## CaSiF6 [R-3]
r2SCAN results
bulk modulus: 12 GPa

## NO2 [Pnma], (111) surface
r2SCAN+rVV10 results
remark: perhaps lowered by a distortion
surface energy: 0.20 J/m²